Compound  Symmetry  Functional  Result
Nb7 Ti1  P2/m, no. 10  r²SCAN  average volume per atom 17.8 Å^3/atom
B1 Co3 Fe1 Gd1  P6/mmm, no. 191  PBE+U  magnetic moment per atom 0.41 μB per atom